compound; system; functional; remark; result
the reactant complex of the gas-phase abstraction TaH3Cp2 + CH3 → TaH2Cp2 + CH4; doublet; ωB97X-D3(BJ); -; "S_rel (298 K, 1 bar, separated reactants as zero) -98.5 J/(mol K); Hirshfeld partial charge summed over the first reactant's atoms -0.01 e; net unpaired spin population on the atoms from the first reactant 0.03"
amorphous InZnO_x (In/Zn = 1/2); "O atom (neighbours Zn at 2.04 Å (which has 4 O), In at 2.06 Å (4 O), In at 2.13 Å (4 O); 1.87 Å from the defect) at an O vacancy (charge +2; the missing O was bonded to 4 In; nearest metals In at 2.1 Å, In at 2.2 Å, In at 2.4 Å, In at 2.8 Å and Zn at 3.0 Å), broadened by 1 eV, energy scale aligned to the experimental peak of ZnO"; r2SCAN with half a core hole; "not checked against measurements; a learned potential made the glass; includes a lasting rearrangement of the glass"; "O K-edge σ_abs at peak 1 of 2 1.09 Mb; O K-edge XANES peak height (absolute cross section, 2nd of 2 peaks) 1.01 Mb"